Computed values

crystal, symmetry, case, functional, result
beryllium mercury zinc telluride BeHgZn2Te4, No. 5, +1.6% biaxial strain in the (001) plane, PBEsol, distance from Hg to its farthest first-shell neighbor 2.806 Å; strain perpendicular to the (001) plane -1.143 %
As3Cr2Hg4I3, No. 6, +1.5% biaxial strain in the (100) plane, PBEsol, distance from Hg to its farthest first-shell neighbor 3.320 Å; strain perpendicular to the (100) plane -1.752 %
HgS4Se2Zn5, No. 8, +0.5% biaxial strain in the (001) plane, r2SCAN, distance from Hg to its farthest first-shell neighbor 2.630 Å; strain perpendicular to the (001) plane -0.323 %
Hg3S2Te, No. 5, +3.6% biaxial strain in the (100) plane, PBE+D3(BJ), distance from Hg to its farthest first-shell neighbor 2.437 Å; strain perpendicular to the (100) plane -2.917 %
ordered Cd0.25Hg0.25Zn0.5S, No. 8, -1% biaxial strain in the (100) plane, PBEsol, distance from Hg to its farthest first-shell neighbor 2.514 Å; strain perpendicular to the (100) plane 0.779 %
H2HgSnO4, Pmc21, +2% biaxial strain in the (001) plane, r2SCAN, distance from Hg to its farthest first-shell neighbor 2.616 Å; strain perpendicular to the (001) plane -1.959 %
cesium yttrium mercury selenide CsYHgSe3, No. 63, +2% biaxial strain in the (001) plane, r2SCAN, distance from Hg to its farthest first-shell neighbor 2.773 Å; strain perpendicular to the (001) plane -0.541 %
ordered Hg0.5Zn0.5S, No. 8, +1.5% uniaxial strain along [010], r2SCAN, distance from Hg to its farthest first-shell neighbor 2.563 Å; mean strain normal to the load axis -0.500 %